Calculated properties

At the DFT-r2SCAN level, Cs$_{2}$CdSnTeSe$_{3}$ (space group #36) shows a formation energy of -1.0 eV/atom.
According to DFT-HSE06, TlLaIn2Cl6 (space group R3) has a formation energy of -1.6 eV/atom.
At the DFT-PBEsol level, ordered Mg$_{0.5}$Hg$_{0.5}$S (space group #26) shows a formation energy of -0.8 eV/atom.
At the PET-MAD-S 1.6 (machine-learned potential) level, Na$_{3}$SbTe$_{4}$ (space group #65) (remark: doubtful: it relaxed to a cell whose proportions differ from the given one's by over 8%) shows a formation energy of -0.6 eV/atom.
According to DFT-r2SCAN, Ba3SrZn3Br14 (space group P31m) has a formation energy of -2.0 eV/atom.
According to rev-vdW-DF2, As2S3O2 (space group C2/c) has a formation energy of -0.3 eV/atom.
At the MACE-MPA-0 (machine-learned potential) level, Ba$_{4}$PBiS (space group #107) shows a formation energy of -1.1 eV/atom.
At the MACE-MPA-0 (machine-learned potential) level, TiTe$_{3}$ (space group #123) shows a formation energy of -0.1 eV/atom.
According to MS-B86bl, ordered HfTiHgAl$_{0.5}$Ga$_{0.5}$ (space group #25) (remark: doubtful: it includes the strain energy of another functional's geometry) has a formation energy of -0.3 eV/atom.
According to DFT-HSE06, In$_{4}$GeS$_{3}$ (space group #139) (remark: doubtful: it includes the strain energy of another functional's geometry) has a formation energy of -0.3 eV/atom.
According to DFT-r2SCAN, Ta5Sn3 (space group I4/mcm) has a formation energy of 0.0 eV/atom.
According to DFT-HSE06, CaPdAgSn$_{2}$ (space group #119) (remark: doubtful: it includes the strain energy of another functional's geometry) has a formation energy of -0.5 eV/atom.
At the DFT-r2SCAN level, CsHgInF$_{6}$ (space group #149) shows a formation energy of -2.5 eV/atom.
According to MS-B86bl, Ta2Zn3Al3 (space group Pmmm) (remark: doubtful: it includes the strain energy of another functional's geometry) has a formation energy of -0.2 eV/atom.
According to DFT-r2SCAN, Ba$_{2}$AlBiO$_{6}$ (space group #225) has a formation energy of -2.5 eV/atom.
According to DFT (LDA), Ni$_{3}$AuIn$_{2}$ (space group #191) has a formation energy of -0.1 eV/atom.
According to DFT-HSE06, TiSn$_{2}$PtS$_{8}$ (space group #8) (remark: doubtful: it includes the strain energy of another functional's geometry) has a formation energy of -0.6 eV/atom.
According to RPA@r²SCAN, Ir5Au (space group Cmmm) has a formation energy of 0.2 eV/atom.
At the DFT-PBEsol level, TaRu$_{5}$Si$_{4}$ (space group #123) shows a formation energy of -0.7 eV/atom.
According to PET-OMat-S (machine-learned potential), AuCu$_{5}$Sn$_{6}$ (space group #164) has a formation energy of -0.1 eV/atom.
According to DFT-PBEsol, ordered LaFeSi$_{0.5}$Ge$_{1.5}$ (space group #8) has a formation energy of -0.6 eV/atom.
According to MACE-MPA-0 (machine-learned potential), LaAgS (space group #129) has a formation energy of -1.0 eV/atom.
At the PBEsol+D3(BJ) level, CsMg$_{3}$ZnPAs$_{2}$ (space group #25) (remark: doubtful: it includes the strain energy of another functional's geometry) shows a formation energy of -0.5 eV/atom.
At the DFT (LDA) level, W2NbSe4Te2 (space group P3m1) (remark: doubtful: it includes the strain energy of another functional's geometry) shows a formation energy of -0.5 eV/atom.